First-principles data

Cd on Ga's site next to Mg on Ga's site in wurtzite GaN in P63mc (charge 0, spin 1, about Cs symmetry, nucleus: Ga with 4 N at 1.92 to 1.95 Å, 3.82 Å from the atom with the most spin, mean of 2 alike) was studied in r2SCAN on HSE06 geometries (remark: the isotropic part lacks core polarization; in a test radical the isotropic part was over 25% off the all-electron value), where its isotropic hyperfine parameter a(⁶⁹Ga) equals -18.9 MHz and its ⁶⁹Ga anisotropic hyperfine parameter b (A∥ = a + 2b) equals 1.04 MHz.